Formula, Space group, System, Theory, Remark, Result
GeBiSbTe4, -, "2D slab, double layer, interlayer rotation 180°, Te at the Ge top site", rev-vdW-DF2, doubtful: the gap is so narrow that the bands may be crossed or inverted, calculated bandgap energy 0.02 eV
platinum nickel germanide PtNiGe2, Pmn21, -, optB88-vdW, -, V/N 15.7 A^3/atom